First-principles data

bare AlN (10-10) substrate, C atom (bonded to 2 H and C, and to N of the surface) of intact adsorbed C2H4, adsorption density 1.08 nm⁻² by r2SCAN ΔSCF on r2SCAN+rVV10 geometries (remark: its lab check passed, but had no case like this) → C 1s BE (vs. E_vac of the adsorbate-free surface, one-point calibration to experiment) 290.05 eV